Computed values

Formula & Symmetry & System & Theory & Remark & Result \\
\hline
CoAl3 & Pm-3m, #221 & +1.2% uniaxial strain along [111] & EAM (force field) & - & strain energy 0.795 meV per atom; uniaxial normal stress (compression negative) 1.460 GPa \\
zinc-blende aluminum phosphide & - & +0.8% biaxial strain in the (001) plane & PET-OMat-S (machine-learned potential) & - & strain energy 1.016 meV per atom; direction-averaged in-plane stress σip (positive for tension) 0.982 GPa \\
ordered WS1.5Se0.5 & - & atomically thin sheet, +1% uniaxial strain in its plane, at right angles to a shortest lattice vector & PBEsol & - & strain energy 1.160 meV per atom; 2D uniaxial stress σ (positive in tension) 1.379 N/m \\
silica & Pccn, #56 & +0.8% biaxial strain in the (100) plane & non-SCC DFTB (tight binding) & - & strain energy 1.066 meV per atom; direction-averaged in-plane stress σip (positive for tension) 1.632 GPa \\
RuCuAg & I4mm, #107 & +1.5% biaxial strain in the (110) plane, other dimensions held & PET-OMat-S (machine-learned potential) & - & strain energy 6.083 meV per atom; direction-averaged in-plane stress σip (positive for tension) 4.273 GPa \\
RuIn3 & P4_2/mnm, #136 & +3% uniaxial strain along [110] & PBE & - & strain energy 7.343 meV per atom; uniaxial normal stress (compression negative) 3.354 GPa \\
Ru11Rh & Amm2, #38 & +1.2% biaxial strain in the (010) plane & r2SCAN & doubtful & strain energy 8.535 meV per atom \\
TlGaSSe & P-6m2, #187 & +2% uniaxial strain along [1-100], other dimensions held & PET-OMAD-S+D3(BJ) (machine-learned potential) & - & strain energy 2.443 meV per atom; uniaxial normal stress (compression negative) 1.548 GPa \\
niobium diselenide & - & atomically thin sheet, -0.75% biaxial strain in its plane & MACE-MPA-0 (machine-learned potential) & - & strain energy 1.114 meV per atom; average in-plane stress (tensile positive) -0.680 N/m \\
Ti4C3N & Pm-3m, #221 & +3% uniaxial strain along [001], other dimensions held & GFN1-xTB (tight binding) & - & strain energy 11.65 meV per atom; uniaxial normal stress (compression negative) 11.62 GPa \\
TaTiN2 & P4/mmm, #123 & +2.4% biaxial strain in the (001) plane, other dimensions held & CHGNet 0.3.0 (machine-learned potential) & - & strain energy 17.87 meV per atom; direction-averaged in-plane stress σip (positive for tension) 11.62 GPa \\
8H-zinc sulfide & P6_3mc, #186 & +1% uniaxial strain along [0001] & Stillinger-Weber (force field) & - & strain energy 0.387 meV per atom; uniaxial normal stress (compression negative) 0.630 GPa \\